Simulation summary

RPBE//r2SCAN+rVV10 gives the removal of one surface atom as GeI2(g) on initially bare Ge(100), with buckled dimers (p(2×2)), after adsorbing 4.7 I per nm² (1.28 nm² cell) (remark: not checked against measurements; an upper bound) a removal energy (at the easiest site found, with any ligands taken from the surface) of 1.79 eV.

HSE06//r2SCAN+rVV10 gives the removal of one surface atom as AlF3(g) on hydroxylated α-Al2O3(1-102), with 4.1 terminal OH and 4.1 bridging OH per nm², after adsorbing 4.9 HF per nm² (1.22 nm² cell) (remark: not checked against measurements; an upper bound; the starting surface has a lower form) a removal energy (at the easiest site found, with any ligands taken from the surface) of 4.39 eV.

rev-vdW-DF2//r2SCAN+rVV10 predicts that the removal of one surface atom as RhBr3(g) on Br-adsorbed Rh(100) (θ = 10.5 Br/nm², initially adsorbate-free surface) (periodic surface cell, 1.15 nm² in area) (remark: not checked against measurements; a rebuilt layer, which a real surface needn't reach; an upper bound; r2SCAN+rVV10's magnetism here may be an artefact) has a removal energy (at the easiest site found, with any ligands taken from the surface) of 3.03 eV.

rev-vdW-DF2//r2SCAN+rVV10 gives the removal of one surface atom as TiF4(g) on initially bare anatase TiO2(001), after adsorbing 7.0 HF per nm² (1.28 nm² cell) (remark: not checked against measurements; a rebuilt layer, which a real surface needn't reach; an upper bound; the starting surface has a lower form) a removal energy (at the easiest site found, with any ligands taken from the surface) of 3.81 eV.

rev-vdW-DF2//r2SCAN+rVV10 gives the removal of one surface atom as AuO(g) on O-adsorbed Au(111) (θ = 10.3 O/nm², initially adsorbate-free surface) (periodic surface cell, 0.87 nm² in area) (remark: not checked against measurements; a rebuilt layer, which a real surface needn't reach; an upper bound) a removal energy (at the easiest site found, with any ligands taken from the surface) of 4.45 eV.

RPBE//r2SCAN+rVV10 predicts that the removal of one surface atom as YBr3(g) on initially bare bixbyite Y2O3(111) surface at an adsorbed HBr coverage of 3.1 nm⁻² (periodic surface cell, 1.94 nm² in area) (remark: not checked against measurements; a rebuilt layer, which a real surface needn't reach; an upper bound) has a removal energy (at the easiest site found, with any ligands taken from the surface) of 4.63 eV.

r2SCAN+rVV10 predicts that the removal of one surface atom as SiF3(g) on bare buckled-dimer Si(100), p(2×2) cell, following fluorine adsorption to 13.5 × 10¹⁴ cm⁻² (periodic surface cell, 1.18 nm² in area) (remark: not checked against measurements; a rebuilt layer, which a real surface needn't reach; an upper bound) has a removal energy (at the easiest site found, with any ligands taken from the surface) of 2.86 eV.

r2SCAN+rVV10 predicts that the removal of one surface atom as ZrF(g) on F-covered ZrN(100) at a coverage of 1.2 F atoms/nm², starting from the clean surface (periodic surface cell, 0.84 nm² in area) (remark: not checked against measurements; an upper bound) has a removal energy (at the easiest site found, with any ligands taken from the surface) of 8.49 eV.